DFT results

Q: What does r2SCAN meta-GGA give for the sodium silver sulfide Na2Ag4S3 (space group C2/m)?
A: The density is 5.23 g/cm³, the decomposition energy (negative if stable) is 32 meV/atom and the atomization energy per atom is 3.02 eV per atom.

Q: What does r²SCAN+U+rVV10 give for SrNi2(PO4)2·2H2O (space group C2/m)?
A: The ΔHf is -2.01 eV per atom.